First-principles data

formula; case; theory; remark; result
non-crystalline Si3N4 with 4.3 surface NH2 and 4.3 surface NH per square nanometer; reaction PhCOOH → C7H5O2* + H* (PhCOOH = benzoic acid), 1.16 nm² surface unit cell, gas-phase pressure of 10 Pa; transition-state theory on optB88-vdW//r2SCAN+rVV10; "r2SCAN+rVV10 missed its lab check on sticking probabilities; its edge-sharing tetrahedra may be unusually reactive; no saddle was found; one patch of a glass that a learned potential made; the product can fall back, so it assumes a further step that takes 1 s; the slab has a lower form"; "log10(r_net / s⁻¹) per site at 150 °C, competing reactions neglected 2.1; log10(r_net / s⁻¹) per site at 250 °C, competing reactions neglected -1.1; log10(r_net / s⁻¹) per site at 350 °C, competing reactions neglected -3.2; log10(r_net / s⁻¹) per site at 450 °C, competing reactions neglected -4.7"
HfBr4 adsorbed on the hydroxylated α-Al2O3 (0001) surface (15.3 bridging OH nm⁻²); coverage 0.73 × 10¹⁴ cm⁻², molecular state; r2SCAN+rVV10; -; "length of the shortest adsorbate-to-surface Hf-O bond 2.21 angstrom; shortest H-bond distance r(H···Br), surface O-H donor 2.29 angstrom; largest Br-Hf bond length change, adsorbed minus free molecule 0.267 angstrom"
Si vacancy near the interface of HfO2/SiO2 on Si0.75Ge0.25(001) strained to Si; 1.7 Å into the Si0.75Ge0.25 from interface 1, the upper (001) face of Si0.75Ge0.25 against SiO2, at a site bonded to 1 Ge + 3 Si; HSE06 hybrid DFT; "one site in one model; a nearby site is lower; a lower state of another sort isn't counted; includes a wider rearrangement of the stack; not converged with the cell's size; an unsure charge correction; this method missed its lab check; includes rebonding"; total mass-weighted displacement, 0/-4 13.4 amu^½ Å
CCHCHC(O)CHC(ads) → CCHC(O)CHCC(ads) + H(ads) on the Mo(110) surface; -; RPBE//rev-vdW-DF2; not checked against measurements; reaction energy with each species adsorbed separately -0.04 eV
the reaction SiH3I* → SiH3* + I* on Si-terminated C54-TiSi2(111); -; optB88-vdW//rev-vdW-DF2; "the same calculation in rev-vdW-DF2 missed its lab check; a pose with a barely broken bond is lower; it probably has a faster way to split"; E_TS − E_IS, with the adsorbed reactant as initial state 0.33 eV
SiHF3 adsorbed on tetragonal MoSi2(110) with mixed Mo/Si termination; -; optB88-vdW//rev-vdW-DF2; the same calculation in rev-vdW-DF2 missed its lab check on binding energies; "harmonic Gibbs free energy of adsorption at 10 Pa and 200 °C 0.11 eV; harmonic Gibbs free energy of adsorption at 10 Pa and 300 °C 0.35 eV; harmonic Gibbs free energy of adsorption at 10 Pa and 400 °C 0.58 eV"
bare Ru(0001); C atom (bonded to H, 2 C and Hf, and to Ru of the surface) of intact adsorbed HfCp2Cl2, coverage 0.99 per nm²; r2SCAN+rVV10; at best metastable, as a reacted form is lower; "d(C–H) 1.13 angstrom; bond length d(C-C) 1.42 angstrom; d(C–Hf) 2.58 angstrom; interatomic distance of the C-Ru bond (adsorbate to substrate) 2.47 angstrom; height above the topmost non-hydrogen atom of the adsorbate-free surface 2.5 angstrom"
HO2⁻-mediated Ge–Ge bond oxidation of the Ge model cluster GeH2(OH)–GeH3 in water; microsolvated by 3 additional waters, 1 mol/L etchant, concerted oxidation; r2SCAN-D4/SMD//B3LYP-D4; this method missed its lab check; "complexation free energy at 25 °C (reactant complex minus separated reactants) 10.2 kJ mol⁻¹; Gibbs energy of the transition state relative to the separated reactants (2 Ge-O bonds form, Ge-Ge breaks, O-O breaks and H transfer, 25 °C) 40.3 kJ/mol; free energy of the product complex with respect to the isolated reactants at 25 °C -350.7 kJ mol⁻¹"